First-principles data

Within r²SCAN, the tetragonal ordered W0.5Mo0.5Pt2 (110) surface in P4/mmm (5.8 Å film) is found to have a density of states within about 0.2 eV of the Fermi level of 0.893 states/eV per atom.
the monoclinic AcHO2 (100) surface in P2_1/m (17.3 Å film) was studied in r²SCAN, where its ionization energy equals 4.6 eV.
The (001) surface of NbCoSi in P4/nmm (12.3 Å film) was studied in HSE06, where its work function equals 3.4 eV.
rhombohedral Au2GeSb in R-3m was studied in PBEsol, where its density of states within about 0.2 eV of the Fermi level equals 0.417 states/eV per atom and its mean Fermi velocity equals 10.48 10⁵ m/s.
Within r2SCAN+SOC, the neutral Nb vacancy in tetragonal NbO6Ta2 in P4_2/mnm (36-atom cell, from the pure elements) is found to have a formation energy of 0.6 eV.
Within r²SCAN, a substitutional Ti impurity at the Al site (site 2 of 2) in D022 Al3V in I4/mmm (1 in 27) is found to have a substitution energy of 0.7 eV.
Within RS-DDH, a neutral Cr vacancy in ScCrO3 in Pnma (40-atom cell) (remark: not the ground state) is found to have a computed widest gap near the Fermi level of 0.976 eV, a computed gap between filled and empty levels of 0.938 eV, a net spin moment of the cell of 18 μB and a largest spin moment on one atom of 2.570 μB.
Within HSE06, monoclinic BrHK2O in P2_1/m is found to have a computed band gap of 5.1 eV.
the tetragonal Nb5W2 (100) surface in I4/mmm (8.0 Å film) was studied in r2SCAN+SOC, where its density of states within about 0.2 eV of the Fermi level equals 0.925 states/eV per atom.
A substitutional Sb impurity at the Te site in tetragonal BiBrCa4Te2 in I4/mmm (1 in 10) was studied in LDA (remark: doubtful), where its net spin moment of the cell equals 0.000 μB and its largest spin moment on one atom equals 0.000 μB.
Within PBEsol, a substitutional Mg impurity at the Ti site in orthorhombic CaO4Ti2 in Cmcm (1 in 12) is found to have a substitution energy of 0.0 eV.
the orthorhombic BiGePt2 (010) surface in Pbcm (10.9 Å film) was studied in PBEsol, where its surface energy equals 0.9 J/m².
The neutral S vacancy (site 1 of 4) in trigonal ordered Sn0.8Ge0.2S0.8Se1.2 in P3m1 (45-atom cell, from the pure elements) was studied in BLYP+D3(BJ) (remark: doubtful: it includes the strain energy of another functional's geometry), where its formation energy equals 0.6 eV.
the orthorhombic In3Pt2Sr (110) surface in Cmcm (20.2 Å film) was studied in SG4 (remark: doubtful: it includes the strain energy of another functional's geometry), where its surface energy equals 0.9 J/m².
Within LDA, orthorhombic NTiZr2 in Immm is found to have a density of states within about 0.2 eV of the Fermi level of 0.811 states/eV per atom and a mean Fermi velocity of 2.798 10⁵ m/s.
Within r²SCAN, the tetragonal Ir2Ti3W (101) surface in P4/mmm (8.8 Å film) is found to have a surface energy of 3.0 J/m².
A sheet of ZrTi2SnSe8 in P2/m (1 layer) was studied in rev-vdW-DF2, where its cleavage energy equals 0.4 J/m².
Within BEEF-vdW, hexagonal Cl3FrMn in P6_3/mmc is found to have a computed widest gap near the Fermi level of 1.547 eV and a computed gap between filled and empty levels of 1.547 eV.
The neutral N vacancy (site 2 of 3) in trigonal AsB6N3P2 in P3m1 (48-atom cell) was studied in r²SCAN, where its density of states within about 0.4 eV of the Fermi level equals 0.078 states/eV per atom.
Within PBEsol, a neutral In antisite on the Nb site (site 5 of 5) in orthorhombic InNb12Sb3 in Pmmm (32-atom cell, from the pure elements) is found to have a formation energy of 1.0 eV.
the orthorhombic BiCaRh (001) surface in Pnma (15.9 Å film) was studied in r²SCAN (remark: doubtful: the cells may differ in a second way, such as a distortion that only some of them made, so their differences needn't come from the stated change), where its surface energy equals 1.0 J/m².
Within HSE06, the (110) surface of NaAlSe2 in I-42d (7.0 Å film) is found to have a computed smallest direct gap of 3.614 eV.
Within LDA, the tetragonal Br4Cl2Rb2Tc (101) surface in I4/mmm (11.7 Å film) is found to have a computed band gap of 0.0 eV.
Within r²SCAN, a substitutional Zr impurity at the W site (next to 2 Mo, 1 Nb and 5 W) in monoclinic MoNbW4 in C2/m (1 in 24) (remark: doubtful) is found to have a density of states within about 0.4 eV of the Fermi level of 0.439 states/eV per atom.